Calculated properties

* Cu5ScO4 [P21/c]: DFT-r2SCAN volume per atom 12.8 Å³/atom
* tetragonal Ni$_{2}$BaO$_{2}$ [I4$_{1}$/amd, No. 141]: DFT-r2SCAN ρ 5.92 g/cm^3, energy relative to the most stable decomposition products 262 meV atom⁻¹, cohesive energy (E$_{coh}$) 4.79 eV/atom